Computed values

the spin-polarised Bethe-Salpeter equation (on G0W0's levels from HSE06) predicts that nickel(II) carbonate in No. 167 has a lowest d–d excitation energy from the Bethe–Salpeter equation of 0.79 eV.